DFT results

At the r2SCAN level, BaYCuO3 in Pbcm, orthorhombic shows a volume per atom of 18 Å³/atom.
At the HSE06 level, Cd6BeNiCr16S32 in Cm, monoclinic shows a computed smallest valence-to-conduction band separation at the same k-point of 1.89 eV.
According to r2SCAN+rVV10, Pd6Hg9ZnTe2 in P-4m2, tetragonal has a modulus of elasticity in shear of 21.2 GPa and a Young modulus of 59 GPa.
At the r2SCAN level, BaMgMoO5 in P-1, triclinic shows a computed smallest valence-to-conduction band separation at the same k-point of 1.49 eV.
According to r2SCAN+U, Cd3Mn5O8 in I-43m has a bulk modulus of 114 GPa.
At the HSEsol level, Rb2ZnSb2Te5 in Pnma shows a magnetization M of 0.0 Bohr magnetons per atom.
At the r2SCAN+DMFT at 600 K with a fixed double counting level, Mg2Rh5ZnB2 in P4/mbm shows a minimum of the magnetic-ion character at the VBM and at the CBM (DMFT, 0 if gapless or if the gap is set by a wide band) of 0.00 %.
According to r2SCAN, Mg3GaN3 in P2/m has a ΔHf of -0.8 eV/atom.